DFT results

Y-Cu-Au compound Y2CuAu [#225] / HSE (remark: doubtful: it includes the strain energy of another functional's geometry) / ΔH_f -0.59 eV per atom
Rb2PdO2 [Immm] / PET-OMAD-S (machine-learned potential) / G_VRH 25.26 GPa / VRH-averaged elastic modulus E 65.97 GPa / Poisson's ratio (Voigt–Reuss–Hill average) 0.306 / polycrystalline P-wave velocity 3.931 km s⁻¹ / polycrystalline shear wave velocity 2.078 km s⁻¹ / Debye characteristic temperature from elastic data 266.0 K